* BiFeInTe4 [Pc, #7]: r²SCAN+rVV10 volume 34 Å³/atom
* Ba2NiThO6 [P63/mmc, #194]: r2SCAN meta-GGA volume 15 Å³/atom
* defect chalcopyrite ZnGa2Se4 [I-4]: r2SCAN meta-GGA volume 24 Å³/atom
* CoIn2GaO6 [Amm2, #38]: r2SCAN meta-GGA volume 11 Å³/atom
* Fe3IrO6 [Ia-3, #206]: HSE06 hybrid DFT volume 10 Å³/atom
* Sr2YBiSe5 [P-1, #2]: r2SCAN meta-GGA volume 31 Å³/atom
* calcium zirconium selenide (CaZrSe3) [P2/m, #10]: r2SCAN meta-GGA volume 28 Å³/atom
* BeNiO2 [P2/m, #10]: HSE06 hybrid DFT volume 8 Å³/atom
* Lu4FeSbO10 [Pm, #6]: r²SCAN+U volume 12 Å³/atom
* MoCrGa8 [Pm-3m, #221]: r2SCAN meta-GGA volume 19 Å³/atom
* Cu3MnRh4O9 [P-6m2, #187]: r²SCAN+U volume 12 Å³/atom
* Ac2NI3 [P-1]: vdW-DF-cx volume 34 Å³/atom